* hexagonal YPdZn [P-62m, #189], at the r2SCAN equilibrium geometry: PBEsol + Boltzmann transport with a constant mean free path (remark: not checked against measurements) transverse ordinary magnetoresistance Δρ/ρ0 (three-axis mean, B × mean free path = 100 T·nm) 3.2 %, transverse ordinary magnetoresistance Δρ/ρ0 (three-axis mean, B × mean free path = 1000 T·nm) 63 %, orbital LMR at B × MFP = 100 T nm (mean of three axes) 1.9 %, orbital LMR at B × MFP = 1000 T nm (mean of three axes) 30 %
* monoclinic HfO₂ [P2₁/c, #14], complex of Hf-site Si and a native O interstitial (Si_Hf–Oᵢ), charge +1, spin 1/2, about C1 symmetry, nucleus: Hf with 8 O at 2.03 to 2.68 Å, 2.68 Å from the atom with the most spin: DD-PBE0 on HSE06 geometries (remark: the isotropic part lacks core polarization) Hf-177 isotropic HFCC -4.58 MHz, axial part (A∥ − A_iso)/2 of the ¹⁷⁷Hf hyperfine tensor -0.23 MHz
* the reaction Ru(Me-amd)2(CO)2(g) + 5 CH3CH2OH(g) → Ru(s) + 5 CH3CHO(g) + 2 CH2CO(g) + 2 N2(g) + 6 CH4(g), Me-amd: N,N'-dimethylacetamidinate: r2SCAN+rVV10//rev-vdW-DF2 (remark: this method missed its lab check, putting depositions too far uphill) electronic contribution to the reaction energy 2.78 eV, ΔG_rxn (200 °C, each gas at 1 bar) -4.60 eV, ΔG_rxn (300 °C, each gas at 1 bar) -5.90 eV, ΔG_rxn (400 °C, each gas at 1 bar) -7.18 eV
* (Zn, Zr)-codoped w-AlN with Zn on 8.33% and Zr on 8.33% of cation sites, (0001) film, εxx = εyy = -3%, single SQS cell (Al₄₀Zn₄Zr₄N₄₈): r2SCAN+rVV10 cell volume per cation 20.87 Å^3, lattice constant ratio (c/a) 1.666, u_avg (wurtzite internal parameter) 0.3752, average biaxial film stress σf (compressive negative) -14.0 GPa
* otherwise clean GaAs(001)-c(4×4)α, reaction H* + H* → H2(g) (recombinative desorption) at the two atoms of one dimer (Ga-H and As-H), at the center dimer of a dimer block, 1.28 nm² supercell: transition-state theory on HSE06-D3(BJ)//r2SCAN+rVV10 (remark: r2SCAN+rVV10 missed its lab check on barriers; the surface rearranged as it relaxed) common logarithm of the reaction rate constant over the barrier (s⁻¹) at T = 400 °C 3.2, common logarithm of the reaction rate constant over the barrier (s⁻¹) at T = 550 °C 5.0, common logarithm of the reaction rate constant over the barrier (s⁻¹) at T = 700 °C 6.3
* wurtzite GaN, complex of a native N interstitial and a native N interstitial (Nᵢ–Nᵢ), charge +1, spin 1/2, about C1 symmetry, nucleus: Ga with 4 N at 1.93 to 1.94 Å, 2.72 Å from the atom with the most spin: PBEsol on HSE06 geometries nuclear quadrupole coupling constant (NQCC) of gallium-69 15.6 MHz, ∫(ρ↑ − ρ↓) dV over the atom's Voronoi cell 0.008 electrons
* cubic diamond (C), substitutional F impurity (FC), charge +2, spin 1/2, about C3v symmetry, nucleus: F with 1 C at 1.46 Å, part of the defect, 1.95 Å from the atom with the most spin: hybrid DFT (HSE06) (remark: in a test radical the isotropic part was over 25% off the all-electron value) ¹⁹F isotropic hfc constant 3146 MHz, axial component b of the fluorine-19 hyperfine interaction (A∥ = a_iso + 2b) 13.8 MHz
* the reaction TiCl4(g) + 4 SiH2Cl2(g) → TiSi2(s) + 2 SiCl2(g) + 8 HCl(g): ωB97M(2) with measured sublimation enthalpies and rev-vdW-DF2's formation energy of the solid (remark: the same calculation in ωB97M-V missed its lab check) enthalpy of reaction at 298 K 8.23 eV
* clean (100)-oriented TiN surface, tricarbonyl(trimethylenemethane)ruthenium adsorbed on a full inhibitor layer of benzenethiol (bound by PhSH → C6H5S* + ½ H2; 2.8 per nm²), 1.78 nm² periodic slab model: transition-state theory on optB88-vdW//r2SCAN+rVV10 (remark: not checked against measurements; its electronic state is in doubt; with estimated vibrations) log10 k_des (k_des in s⁻¹) for desorption of the intact molecule at 150 °C 11.0, log10 k_des (k_des in s⁻¹) for desorption of the intact molecule at 250 °C 12.3
* non-crystalline SiO₂ with 4.1 surface OH groups per square nanometer, methoxo(methyl)bis(methylcyclopentadienyl)hafnium adsorbed on a full inhibitor layer of acetic acid (bound by AcOH + OH* → C2H3O2* + H2O; 3.4 per nm²), less one molecule per cell,, 1.45 nm² periodic slab model: transition-state theory on optB88-vdW//r2SCAN+rVV10 (remark: not checked against measurements; one patch of a glass that a learned potential made; the slab has a lower form; with estimated vibrations) Arrhenius parameter Ea of molecular desorption at 250 °C 1.22 eV, log10 k_des (k_des in s⁻¹) for desorption of the intact molecule at 150 °C 4.2, log10 k_des (k_des in s⁻¹) for desorption of the intact molecule at 250 °C 7.0, log10 k_des (k_des in s⁻¹) for desorption of the intact molecule at 350 °C 8.8
* HfCp2Me2 adsorbed on bare monoclinic WO3(001), molecular adsorption, coverage 0.92 nm⁻²: r2SCAN+rVV10 (remark: not checked against measurements; at best metastable, as a reacted form is lower in r2SCAN+rVV10) Ead (negative values indicate attraction to the surface) -1.13 eV
* dissociation of adsorbed Si₃H₈ into adsorbed SiH₃SiH₂ and SiH₃ on Ni/Si-terminated NiSi(010) (lattice parameters b < a < c): RPBE//rev-vdW-DF2 transition-state energy referenced to the vapor-phase reactant 0.40 eV
* Nb in place of Ta at the 180° domain wall on (11-20) in R3c LiTaO3, the Y wall, charge 0, defect at (0.5, 0.5, 0.5) of the non-polar parent's rhombohedral cell, one defect per 81 Å² of wall: r2SCAN+rVV10 shortest Nb bond length at the most stable site at the domain wall 1.89 angstrom, net atomic charge of Nb from Bader analysis, most stable site at the DW 2.90 e, shortest bond distance around Nb in the more stable domain 1.90 angstrom, net atomic charge of Nb from Bader analysis, preferred domain 2.90 e
* an extra Al atom in amorphous sp²-bonded BN, charge +3, Fermi level at mid-gap, mean over cells' lowest sites: DD-PBE0 on r2SCAN geometries (remark: not checked against measurements; the glass is a bond-switching model; the glass settled further in some cells) E_sol (ref. free Al atom) -3.41 eV
* clean Pt(111), reaction SiMe2(NMe2)2 → C6H17N2Si* + H* (by C-H scission; SiMe2(NMe2)2 = bis(dimethylamino)dimethylsilane), A = 1.07 nm², P = 10 Pa: transition-state theory on rev-vdW-DF2//r2SCAN+rVV10 (remark: this method missed its lab check on sticking probabilities; assumes that the H is carried off; its electronic state is in doubt) log10 of the net turnover frequency in s⁻¹ at 150 °C, neglecting competing reactions 4.3, log10 of the net turnover frequency in s⁻¹ at 250 °C, neglecting competing reactions 4.2, log10 of the net turnover frequency in s⁻¹ at 350 °C, neglecting competing reactions 3.5, log10 of the net turnover frequency in s⁻¹ at 450 °C, neglecting competing reactions 2.5
* gas-phase reaction CH2CCHCCH → CH2CCCCH + H: a collision-limit estimate on ωB97M-V//PBE0-D3(BJ) with Lindemann falloff (remark: not checked against measurements) log10 of an upper bound on the rate constant in s⁻¹ at 300 °C, in 100 Pa of N₂ -15.5